Simulation summary

Task: estimate the DFT-PBEsol result for the (11-20) surface of Co2NiSi6 (space group P-3m1) (3.8 Å film).
Answer: density of states within about 0.2 eV of the Fermi level 0.503 states/eV per atom

Task: estimate the RPBE result for a (11-20)-oriented surface of ordered AlP0.5As0.5 (space group R-3m) (5.5 Å thin film).
Answer: density of states within about 0.2 eV of the Fermi level 0.559 states/eV per atom

Q: What does DFT-PBEsol give for trigonal BaSi2 (space group P-3m1)?
A: The density of states within about 0.2 eV of the Fermi level is 0.377 states/eV per atom.

Task: estimate the DFT-PBEsol result for a (110) film of LaCu2In (about 7 Å thick, with Au for the outermost In).
Answer: density of states within about 0.2 eV of the Fermi level 0.625 states/eV per atom

Task: estimate the DFT-PBE result for a (110)-oriented surface of PtCo2Fe3 (space group P4/mmm) (3.9 Å thin film).
Answer: density of states within about 0.2 eV of the Fermi level 0.924 states/eV per atom, spin polarisation near the Fermi level -59.90 % and largest spin moment on one atom 3.004 μB

Q: What does DFT-PBEsol give for W4Mo (space group Fmmm)?
A: The density of states within about 0.2 eV of the Fermi level is 0.475 states/eV per atom.

Q: What does DFT-PBE give for a (10-10)-oriented film of CuSn (ca. 11 Å thick, outermost tin exchanged for platinum)?
A: The density of states within about 0.2 eV of the Fermi level is 0.356 states/eV per atom.

Q: What does rSCAN give for a (010)-oriented film of WTa (slab thickness ca. 9 Å, Miller indices {110} referred to the underlying cubic lattice)?
A: The density of states within about 0.2 eV of the Fermi level is 0.768 states/eV per atom.

Task: estimate the DFT-PBEsol result for a (100)-oriented surface of PdBa2O3 (space group Immm) (7.7 Å thin film).
Answer: density of states within about 0.2 eV of the Fermi level 0.206 states/eV per atom

Q: What does DFT-r2SCAN give for a sheet of MgSiTe3 (space group R3m) (3 layers)?
A: The density of states within about 0.2 eV of the Fermi level is 0.425 states/eV per atom.

Task: estimate the SCAN result for a (100) film of MoPt (about 11 Å thick ({0001} on the underlying hexagonal axes), with Re for the outermost Mo).
Answer: density of states within about 0.2 eV of the Fermi level 0.709 states/eV per atom

Task: estimate the DFT-PBEsol result for B1 LaSe.
Answer: density of states within about 0.2 eV of the Fermi level 0.578 states/eV per atom and mean Fermi velocity 7.041 10⁵ m/s

Q: What does DFT-PBE give for a (100)-oriented surface of Al2NiNb (space group I-4m2) (9.4 Å thin film)?
A: The density of states within about 0.2 eV of the Fermi level is 0.801 states/eV per atom.

Q: What does DFT-PBE give for the (110) surface of LaPtGe (space group I41md) (6.1 Å film)?
A: The density of states within about 0.2 eV of the Fermi level is 0.712 states/eV per atom.

Q: What does DFT-PBE give for a (11-20)-oriented film of CuTi (ca. 8 Å thick, outermost titanium exchanged for tungsten)?
A: The density of states within about 0.2 eV of the Fermi level is 1.005 states/eV per atom.

Q: What does DFT-PBE give for a (111)-oriented surface of L12 FePd3 (6.6 Å thin film) (remark: doubtful)?
A: The density of states within about 0.2 eV of the Fermi level is 0.949 states/eV per atom and the spin polarisation near the Fermi level is -33.48 %.